Relaxed structures from a DFT study of S on Sb's site at the Ga core of the 30° Shockley partial in GaSb (F-43m)

They can include metastable forms and reference structures, such as a clean host or a free molecule. Learned potentials proposed many of the starting structures, and made any amorphous part.

The defect in the dipole's cell (Ga288SSb287, net moment 0.3 μB), relaxed in r2SCAN:
576
Lattice="23.1983 -21.2788 1.0439 21.9976 21.2788 -0.9209 0 0 17.3492" pbc="T T T"
Sb 13.518 10.18 -0.391
Ga 31.074 11.066 -0.313
Sb 18.607 6.637 -0.195
Sb 26.13 6.623 -0.162
Ga 21.116 7.512 -0.16
Ga 28.62 7.509 -0.221
Sb 21.087 10.167 -0.175
Sb 28.592 10.158 -0.224
Ga 23.592 11.047 -0.169
Ga 16.042 11.055 -0.248
Sb 16.071 13.721 -0.221
Ga 26.092 14.588 -0.163
Sb 23.717 3.083 -0.075
Ga 18.677 3.983 -0.119
Ga 26.208 3.972 -0.105
Sb 23.593 13.703 -0.132
Ga 18.594 14.596 -0.144
Sb 26.119 17.243 -0.083
Sb 18.658 17.254 -0.056
Ga 21.18 18.152 -0.026
Ga 16.464 0.45 0.065
Ga 23.831 0.431 0.051
Sb 14.021 -0.483 0.16
Ga 14.04 -3.143 0.312
Ga 29.071 -3.098 0.26
Sb 34.219 -3.877 0.42
Ga 11.611 -6.823 0.504
Ga 34.21 -6.567 0.533
Sb 11.629 -4.211 0.513
Sb 9.081 -7.583 0.641
Ga 6.608 -3.134 0.775
Ga 36.739 -3.006 0.933
Sb 6.646 -0.457 0.935
Ga 4.21 0.477 1.044
Sb 44.593 -0.46 1.178
Ga 42.119 0.446 1.242
Sb 4.557 3.118 1.295
Sb 36.914 -0.324 1.383
Ga 7.115 3.984 1.364
Sb 7.179 6.647 1.472
Ga 37.187 4.026 1.64
Sb 37.308 6.674 1.66
Ga 9.717 7.499 1.688
Sb 12.363 3.042 1.835
Ga 32.349 7.583 1.795
Sb 32.342 10.215 1.83
Ga 12.257 11.096 1.751
S 34.827 3.281 1.871
Sb 14.812 6.634 1.865
Sb 29.884 6.641 1.937
Sb 17.312 10.177 1.935
Sb 10.366 -0.673 2.01
Ga 14.868 3.974 1.96
Ga 29.937 3.989 2.006
Sb 22.375 6.625 2.018
Ga 17.329 7.517 1.959
Ga 24.874 7.506 2.008
Sb 24.842 10.158 1.996
Ga 27.339 11.039 1.953
Ga 19.827 11.053 1.992
Sb 19.841 13.712 2.028
Sb 27.333 13.688 1.986
Ga 22.351 14.596 2.048
Sb 32.564 -0.383 2.103
Sb 19.95 3.092 2.073
Sb 27.463 3.085 2.068
Ga 22.451 3.972 2.082
Sb 22.4 17.253 2.137
Ga 24.907 18.15 2.114
Sb 25.131 -0.459 2.209
Ga 20.101 0.443 2.245
Ga 27.621 0.431 2.162
Ga 22.757 -17.263 2.343
Sb 17.614 -0.449 2.294
Ga 12.737 0.438 2.275
Sb 20.248 -18.169 2.381
Sb 22.832 -14.609 2.425
Ga 25.346 -13.723 2.436
Ga 22.829 -6.649 2.438
Sb 22.771 -3.993 2.369
Ga 17.758 -3.101 2.398
Ga 25.274 -3.111 2.371
Ga 17.831 -13.74 2.494
Sb 17.837 -11.082 2.52
Sb 25.373 -11.064 2.467
Ga 20.34 -10.191 2.471
Ga 27.89 -10.181 2.514
Sb 20.325 -7.535 2.455
Sb 27.889 -7.518 2.488
Ga 15.318 -6.658 2.54
Sb 15.276 -4.006 2.489
Sb 30.375 -3.952 2.473
Ga 32.892 -3.021 2.524
Ga 30.407 -6.622 2.57
Ga 10.338 -3.261 2.62
Sb 32.943 -11.098 2.679
Ga 12.851 -10.211 2.663
Sb 12.837 -7.572 2.697
Sb 35.479 -7.5 2.735
Ga 34.829 0.857 2.667
Ga 7.827 -6.717 2.829
Sb 7.843 -4.075 2.889
Ga 38.007 -6.639 2.972
Ga 8.105 0.452 2.994
Sb 38.058 -3.97 3.061
Ga 40.611 -3.127 3.165
Sb 3.045 -0.461 3.218
Ga 0.571 0.454 3.283
Sb 40.884 -0.471 3.393
Ga 38.415 0.38 3.49
Sb 8.426 3.068 3.518
Sb 38.462 3.07 3.732
Ga 10.996 3.881 3.93
Ga 33.655 4.138 3.947
Sb 10.994 6.573 3.889
Sb 33.613 6.754 3.937
Ga 36.119 7.577 3.855
Sb 13.518 10.18 3.948
Ga 13.514 7.5 4.007
Ga 31.092 11.056 4.027
Sb 31.23 3.073 4.122
Sb 18.6 6.63 4.145
Ga 28.63 7.522 4.112
Sb 28.598 10.17 4.111
Ga 16.038 11.067 4.088
Sb 16.057 13.737 4.115
Sb 16.155 3.09 4.172
Ga 18.67 3.974 4.223
Ga 26.209 3.972 4.234
Sb 26.141 6.625 4.172
Ga 21.11 7.509 4.179
Sb 21.088 10.166 4.162
Ga 23.593 11.05 4.169
Sb 23.604 13.707 4.203
Ga 18.583 14.598 4.199
Ga 26.108 14.594 4.173
Ga 31.275 0.395 4.278
Sb 23.721 3.086 4.261
Sb 18.636 17.256 4.295
Sb 26.156 17.252 4.25
Ga 21.155 18.152 4.319
Sb 21.399 -0.451 4.399
Sb 28.806 -0.46 4.381
Ga 16.296 0.446 4.434
Ga 23.884 0.435 4.373
Sb 23.985 -18.163 4.503
Ga 18.968 -17.269 4.541
Ga 26.51 -17.264 4.517
Ga 21.513 -3.103 4.529
Sb 19.073 -14.616 4.644
Sb 26.592 -14.608 4.607
Ga 21.58 -13.726 4.601
Sb 21.596 -11.069 4.635
Ga 24.105 -10.185 4.631
Sb 24.091 -7.53 4.615
Ga 26.603 -6.652 4.641
Ga 19.08 -6.644 4.626
Sb 19.022 -3.992 4.563
Sb 26.547 -3.997 4.562
Ga 29.053 -3.103 4.604
Sb 13.796 -0.478 4.554
Ga 29.118 -13.728 4.674
Sb 29.157 -11.063 4.696
Ga 16.61 -10.179 4.701
Sb 16.586 -7.533 4.692
Ga 14.013 -3.124 4.653
Sb 14.121 -11.075 4.797
Ga 31.682 -10.18 4.82
Sb 31.7 -7.501 4.762
Sb 34.251 -3.884 4.759
Ga 11.548 -6.648 4.852
Ga 34.219 -6.572 4.865
Sb 11.525 -3.98 4.866
Sb 9.075 -7.577 4.982
Ga 6.668 -3.147 5.106
Ga 36.809 -3.091 5.248
Sb 6.912 -0.481 5.211
Ga 34.911 0.766 5.198
Ga 4.412 0.45 5.335
Sb 44.5 -0.458 5.55
Ga 42.02 0.447 5.63
Sb 4.584 3.108 5.621
Sb 37.167 -0.464 5.671
Ga 7.128 3.977 5.683
Sb 7.189 6.642 5.797
Ga 37.362 4.088 5.942
Sb 37.37 6.718 5.999
Ga 9.722 7.498 6.019
Sb 34.893 3.242 6.085
Ga 12.255 11.097 6.089
Sb 12.324 3.025 6.192
Sb 14.8 6.619 6.208
Ga 32.364 7.537 6.168
Sb 32.352 10.182 6.173
Ga 14.848 3.952 6.307
Ga 29.972 3.989 6.296
Sb 29.884 6.638 6.27
Ga 17.319 7.509 6.296
Ga 24.878 7.504 6.341
Sb 17.308 10.172 6.266
Sb 24.842 10.156 6.333
Ga 19.826 11.047 6.328
Ga 27.339 11.033 6.294
Sb 27.327 13.681 6.331
Sb 32.751 -0.368 6.377
Sb 19.955 3.092 6.409
Sb 27.484 3.087 6.396
Ga 22.454 3.972 6.42
Sb 22.379 6.625 6.352
Sb 19.845 13.706 6.36
Ga 22.355 14.594 6.38
Ga 24.916 18.156 6.437
Ga 20.127 0.443 6.541
Ga 27.584 0.435 6.547
Sb 22.41 17.252 6.461
Sb 17.647 -0.455 6.564
Sb 25.106 -0.457 6.575
Sb 20.202 -18.164 6.703
Ga 22.723 -17.265 6.673
Sb 22.772 -3.988 6.712
Ga 17.76 -3.107 6.722
Ga 25.274 -3.108 6.712
Sb 22.819 -14.61 6.764
Ga 17.863 -13.692 6.831
Ga 25.334 -13.719 6.774
Sb 25.369 -11.061 6.803
Ga 20.359 -10.17 6.812
Sb 20.332 -7.519 6.799
Sb 27.891 -7.516 6.824
Ga 22.834 -6.641 6.779
Sb 15.28 -4.014 6.807
Sb 30.385 -3.951 6.801
Ga 32.902 -3.01 6.843
Ga 12.573 0.425 6.776
Sb 17.86 -11.047 6.862
Ga 27.888 -10.179 6.853
Ga 15.324 -6.665 6.864
Ga 30.412 -6.62 6.903
Sb 32.943 -11.1 7.015
Ga 12.851 -10.221 6.967
Sb 12.84 -7.582 6.961
Sb 35.473 -7.501 7.078
Ga 10.307 -3.256 7.145
Ga 7.82 -6.728 7.176
Ga 38.001 -6.65 7.331
Sb 7.819 -4.089 7.264
Sb 38.044 -3.986 7.44
Ga 40.586 -3.118 7.519
Sb 3.099 -0.453 7.477
Ga 7.932 0.476 7.5
Ga 0.622 0.455 7.558
Sb 10.29 -0.666 7.758
Sb 40.752 -0.453 7.79
Ga 38.264 0.485 7.934
Sb 8.384 3.087 7.875
Sb 38.508 3.141 8.099
Sb 10.983 6.578 8.23
Ga 36.115 7.579 8.191
Ga 10.972 3.891 8.28
Ga 33.63 4.037 8.327
Sb 33.631 6.681 8.314
Ga 13.506 7.501 8.345
Sb 13.517 10.179 8.284
Sb 28.597 10.152 8.448
Ga 31.085 11.044 8.357
Ga 16.042 11.053 8.426
Ga 31.418 0.478 8.54
Sb 16.177 3.087 8.508
Sb 31.18 3.12 8.487
Sb 18.607 6.639 8.481
Sb 26.136 6.621 8.51
Ga 21.118 7.512 8.516
Ga 28.628 7.502 8.454
Sb 21.088 10.167 8.501
Ga 23.593 11.046 8.508
Sb 16.071 13.718 8.452
Sb 23.593 13.702 8.543
Ga 18.593 14.595 8.53
Ga 26.093 14.586 8.513
Sb 23.726 3.084 8.596
Ga 18.68 3.985 8.558
Ga 26.222 3.97 8.564
Sb 26.118 17.242 8.592
Sb 18.658 17.253 8.619
Ga 21.178 18.153 8.648
Sb 21.346 -0.45 8.748
Sb 28.925 -0.447 8.681
Ga 16.464 0.45 8.74
Ga 23.836 0.431 8.725
Sb 23.985 -18.161 8.822
Ga 26.512 -17.267 8.837
Sb 14.021 -0.484 8.836
Ga 19.013 -17.264 8.916
Sb 26.594 -14.61 8.934
Ga 21.581 -13.721 8.945
Sb 19.008 -3.986 8.903
Sb 26.56 -3.986 8.897
Ga 21.502 -3.101 8.867
Ga 29.07 -3.098 8.934
Sb 19.078 -14.608 8.986
Ga 29.123 -13.739 9.004
Sb 21.605 -11.064 8.974
Sb 29.156 -11.071 9.03
Ga 16.599 -10.178 9.041
Ga 24.112 -10.181 8.971
Sb 16.571 -7.529 9.034
Sb 24.101 -7.524 8.952
Ga 19.067 -6.639 8.966
Ga 26.612 -6.644 8.977
Ga 14.04 -3.144 8.986
Sb 14.1 -11.055 9.136
Sb 31.693 -7.504 9.101
Sb 34.23 -3.877 9.101
Ga 31.68 -10.183 9.156
Ga 11.612 -6.826 9.179
Ga 34.21 -6.565 9.205
Sb 11.629 -4.213 9.187
Sb 9.086 -7.599 9.312
Ga 6.608 -3.137 9.452
Ga 36.772 -3.04 9.606
Sb 6.645 -0.459 9.61
Ga 4.208 0.476 9.718
Sb 44.587 -0.459 9.85
Ga 42.112 0.446 9.914
Sb 4.547 3.118 9.967
Ga 7.107 3.984 10.037
Sb 36.93 -0.391 10.079
Sb 7.175 6.646 10.146
Ga 37.314 4.065 10.307
Sb 37.359 6.701 10.338
Ga 9.714 7.498 10.362
Ga 12.254 11.096 10.425
Sb 12.363 3.041 10.51
Sb 34.833 3.229 10.53
Sb 14.811 6.634 10.539
Ga 32.36 7.565 10.488
Sb 32.347 10.201 10.51
Ga 14.867 3.974 10.635
Sb 29.89 6.635 10.614
Ga 17.328 7.518 10.635
Sb 17.311 10.179 10.611
Ga 27.345 11.033 10.628
Sb 10.365 -0.674 10.685
Sb 19.96 3.093 10.749
Sb 27.473 3.086 10.743
Ga 29.951 3.983 10.686
Sb 22.381 6.624 10.693
Ga 24.882 7.502 10.683
Sb 24.847 10.155 10.671
Ga 19.826 11.053 10.667
Sb 19.84 13.712 10.703
Sb 27.335 13.684 10.66
Ga 22.349 14.596 10.723
Sb 32.526 -0.437 10.795
Ga 27.629 0.432 10.835
Ga 22.466 3.971 10.76
Sb 22.399 17.253 10.811
Ga 24.905 18.15 10.789
Sb 25.138 -0.456 10.882
Ga 20.104 0.444 10.92
Ga 22.758 -17.267 11.017
Sb 22.774 -3.987 11.043
Ga 25.277 -3.108 11.045
Sb 17.617 -0.448 10.968
Ga 12.736 0.437 10.95
Sb 20.255 -18.168 11.055
Sb 22.83 -14.612 11.1
Ga 25.342 -13.727 11.11
Sb 25.369 -11.069 11.142
Ga 20.356 -10.173 11.145
Sb 20.333 -7.521 11.13
Ga 22.835 -6.64 11.112
Sb 30.355 -3.981 11.145
Ga 17.759 -3.1 11.073
Ga 17.852 -13.701 11.17
Sb 17.857 -11.054 11.196
Ga 27.885 -10.19 11.188
Sb 27.879 -7.53 11.162
Ga 15.318 -6.658 11.215
Ga 30.394 -6.642 11.244
Sb 15.277 -4.006 11.163
Ga 32.863 -3.057 11.198
Ga 12.852 -10.215 11.34
Ga 10.338 -3.263 11.294
Ga 34.809 0.71 11.34
Sb 32.94 -11.1 11.353
Sb 12.838 -7.575 11.372
Sb 35.477 -7.502 11.409
Ga 7.833 -6.73 11.502
Sb 7.846 -4.084 11.562
Ga 38.009 -6.657 11.654
Sb 38.067 -3.996 11.743
Ga 8.104 0.453 11.668
Ga 40.613 -3.129 11.842
Sb 3.043 -0.461 11.891
Ga 0.569 0.454 11.955
Sb 40.887 -0.474 12.07
Ga 38.423 0.392 12.171
Sb 8.423 3.069 12.191
Sb 38.536 3.083 12.411
Ga 36.114 7.567 12.524
Ga 10.994 3.881 12.603
Sb 10.993 6.573 12.563
Sb 13.517 10.181 12.623
Ga 33.622 4.161 12.716
Sb 33.599 6.768 12.666
Ga 13.513 7.5 12.681
Ga 31.1 11.042 12.71
Sb 16.158 3.09 12.845
Sb 31.213 3.082 12.837
Sb 18.601 6.63 12.819
Ga 28.638 7.516 12.79
Sb 21.089 10.165 12.836
Sb 28.603 10.165 12.789
Ga 23.595 11.048 12.842
Ga 16.037 11.065 12.768
Sb 16.057 13.735 12.8
Ga 26.109 14.593 12.846
Sb 23.738 3.087 12.942
Ga 18.673 3.974 12.896
Ga 26.234 3.969 12.921
Sb 26.148 6.623 12.851
Ga 21.112 7.509 12.853
Sb 23.605 13.706 12.877
Ga 18.583 14.597 12.876
Sb 26.157 17.252 12.924
Ga 23.889 0.436 13.047
Ga 31.272 0.401 12.97
Sb 18.636 17.255 12.973
Ga 21.155 18.152 12.995
Sb 28.805 -0.461 13.059
Sb 21.402 -0.449 13.073
Ga 16.297 0.446 13.108
Sb 23.978 -18.163 13.185
Ga 19.016 -17.269 13.244
Ga 26.505 -17.266 13.194
Sb 19.024 -3.99 13.238
Sb 26.543 -3.999 13.237
Ga 21.516 -3.101 13.204
Sb 13.797 -0.479 13.229
Sb 19.083 -14.613 13.317
Sb 26.59 -14.609 13.282
Ga 21.584 -13.722 13.278
Ga 29.116 -13.73 13.349
Sb 21.6 -11.066 13.31
Ga 24.107 -10.184 13.307
Sb 24.09 -7.529 13.29
Ga 26.601 -6.654 13.316
Ga 19.081 -6.641 13.301
Ga 14.013 -3.125 13.328
Ga 29.048 -3.106 13.276
Sb 29.155 -11.065 13.371
Ga 16.609 -10.176 13.376
Sb 16.587 -7.53 13.368
Sb 31.698 -7.505 13.437
Sb 34.248 -3.884 13.433
Sb 14.123 -11.081 13.472
Ga 31.681 -10.182 13.495
Ga 11.548 -6.649 13.526
Ga 34.218 -6.569 13.539
Sb 11.525 -3.981 13.54
Sb 9.079 -7.587 13.66
Ga 6.669 -3.149 13.777
Ga 36.815 -3.093 13.918
Sb 6.912 -0.482 13.884
Ga 34.899 0.693 13.857
Ga 4.412 0.45 14.009
Sb 44.506 -0.458 14.225
Ga 42.029 0.449 14.302
Sb 4.585 3.108 14.296
Sb 37.183 -0.473 14.352
Ga 7.129 3.977 14.358
Sb 7.189 6.642 14.472
Ga 37.344 4.067 14.588
Sb 37.366 6.702 14.667
Ga 9.723 7.499 14.694
Sb 34.892 3.176 14.822
Ga 12.255 11.099 14.764
Sb 12.325 3.024 14.864
Sb 14.8 6.619 14.881
Ga 32.362 7.544 14.872
Sb 17.309 10.17 14.943
Sb 32.351 10.188 14.877
Ga 14.848 3.952 14.979
Ga 29.993 3.988 15.006
Sb 22.379 6.624 15.027
Sb 29.886 6.637 14.959
Ga 17.32 7.508 14.971
Ga 24.878 7.504 15.014
Sb 24.842 10.156 15.007
Ga 19.826 11.047 15.002
Ga 27.338 11.033 14.967
Sb 19.846 13.705 15.035
Sb 27.327 13.682 15.004
Sb 32.74 -0.389 15.068
Sb 19.956 3.091 15.082
Sb 27.5 3.089 15.102
Ga 22.455 3.971 15.093
Ga 22.356 14.594 15.053
Sb 22.411 17.252 15.136
Ga 24.918 18.156 15.111
Sb 17.648 -0.455 15.239
Ga 20.128 0.442 15.215
Ga 27.581 0.434 15.221
Sb 25.104 -0.457 15.252
Sb 20.213 -18.165 15.413
Ga 22.73 -17.266 15.369
Sb 22.821 -14.611 15.441
Sb 22.772 -3.988 15.387
Ga 17.76 -3.107 15.397
Ga 25.273 -3.109 15.388
Ga 12.574 0.425 15.45
Ga 17.857 -13.699 15.498
Ga 25.335 -13.72 15.451
Sb 17.858 -11.052 15.535
Sb 25.367 -11.063 15.48
Ga 20.356 -10.173 15.485
Ga 27.886 -10.183 15.528
Sb 20.33 -7.521 15.474
Sb 27.887 -7.521 15.499
Ga 15.324 -6.665 15.54
Ga 22.832 -6.642 15.454
Sb 15.28 -4.013 15.483
Sb 30.373 -3.962 15.474
Ga 32.884 -3.023 15.514
Ga 12.85 -10.219 15.637
Sb 12.84 -7.581 15.636
Ga 30.406 -6.628 15.576
Sb 32.943 -11.099 15.69
Sb 35.472 -7.498 15.752
Ga 7.82 -6.726 15.847
Ga 10.307 -3.256 15.819
Sb 7.819 -4.087 15.936
Ga 37.998 -6.64 16.013
Sb 38.036 -3.97 16.124
Ga 40.583 -3.118 16.195
Sb 3.102 -0.453 16.152
Ga 0.626 0.455 16.235
Ga 7.933 0.476 16.173
Sb 10.29 -0.665 16.432
Sb 40.771 -0.453 16.466
Sb 8.387 3.088 16.548
Ga 38.29 0.479 16.589
Sb 38.45 3.135 16.778
Ga 36.116 7.588 16.848
Sb 10.984 6.579 16.905
Ga 10.974 3.891 16.953
Sb 33.652 6.655 17.018
Ga 13.508 7.501 17.019
Ga 33.713 3.992 17.105
Ga 31.404 0.463 17.21
Sb 16.175 3.087 17.18
Sb 31.232 3.107 17.21
Sb 21.343 -0.452 17.424
Sb 28.914 -0.449 17.359
Sb 23.998 -18.163 17.508
Ga 26.522 -17.266 17.517
Ga 21.5 -3.103 17.543
Ga 18.979 -17.262 17.614
Sb 26.598 -14.609 17.61
Ga 21.579 -13.723 17.62
Sb 21.601 -11.067 17.649
Ga 24.11 -10.182 17.647
Sb 24.099 -7.526 17.627
Ga 19.066 -6.641 17.641
Sb 19.007 -3.988 17.579
Sb 26.56 -3.987 17.574
Sb 19.071 -14.61 17.657
Ga 29.126 -13.738 17.68
Sb 29.158 -11.07 17.706
Ga 16.599 -10.181 17.713
Sb 16.571 -7.532 17.709
Ga 26.611 -6.644 17.653
Sb 14.099 -11.05 17.808
Ga 31.681 -10.181 17.832
Sb 31.693 -7.501 17.776
